Simulation summary

Task: estimate the HSE06 result for a neutral silicon vacancy (VSi) (14-fold site) in ZrTiGeSi3 (No. 20) (36-atom cell, from the pure elements) (remark: doubtful: it includes the strain energy of another functional's geometry).
Answer: defect formation energy 2.40 eV

Task: estimate the PBEsol+SOC result for Eu3B2O6 (No. 167) (remark: doubtful).
Answer: largest spin moment on one atom 6.596 μB and largest orbital moment on one atom, in size 0.122 μB

Q: What does HSE06 give for a scandium-on-antimony substitution (ScSb) in SnSb2Te4 (No. 166) (1 in 8)?
A: The computed widest gap near the Fermi level is 0.860 eV and the computed gap between filled and empty levels is 0.860 eV.

Task: estimate the HISS result for the (010) face of RhAsS (No. 29) (17.3 Å film).
Answer: computed smallest direct gap 1.112 eV

Task: estimate the HSE06 result for CsRbS2 (No. 44).
Answer: energy of formation -1.02 eV per atom

Q: What does HISS give for the (010) face of RaMg2S3 (No. 71) (10.4 Å film)?
A: The computed smallest direct gap is 3.695 eV.

Q: What does sX-LDA give for the (100) face of FrAuSe (No. 63) (7.3 Å film)?
A: The computed smallest direct gap is 2.070 eV.

Task: estimate the r2SCAN result for In3GaAl2AsP5 (No. 8).
Answer: hole mass (harmonic mean over directions) 0.251 m_e and energy of mixing from In3GaAl2As6 and In3GaAl2P6 in the Cm structure 7.347 meV/atom

Q: What does HSE06 give for Mg2STe (I-42d)?
A: The energy of formation is -1.28 eV per atom.

Task: estimate the PBEsol result for RbCdInI6 (No. 149).
Answer: elastic constant C33 9.01 GPa, elastic constant C44 4.34 GPa, highest zone-centre vibration of the computed cell 148.2 cm⁻¹, Poisson's ratio (Hill average) 0.340, longitudinal speed of sound in a polycrystal 1.874 km/s and transverse speed of sound in a polycrystal 0.922 km/s

Task: estimate the SCAN0 result for a neutral aluminum vacancy (VAl) (site 5 of 5) in InGa2Al5N8 (No. 156) (64-atom cell).
Answer: computed gap between filled and empty levels 0.814 eV, net spin moment of the cell 3 μB and largest spin moment on one atom 0.584 μB

Task: estimate the HSE06 result for perovskite NaCoF3 (remark: not the ground state).
Answer: computed band gap 4.55 eV

Q: What does TASK give for Ti4GaC2S (P-6m2)?
A: The density of states within about 0.4 eV of the Fermi level is 0.310 states/eV per atom.

Task: estimate the HSE06 result for the (11-20) face of KGeVCl6 (No. 149) (6.5 Å film).
Answer: net moment 0.22 μB per atom

Q: What does r2SCAN+SOC give for neutral boron at an interstitial site (B_{i}) in TaW7 (No. 166) (32-atom cell, W-rich) (remark: doubtful: it includes the strain energy of another functional's geometry)?
A: The defect formation energy is 2.10 eV.

Q: What does HSE06 give for the (110) surface of SrLaCoH6 (F-43m) (7.7 Å film) (remark: doubtful)?
A: The work function is 2.82 eV.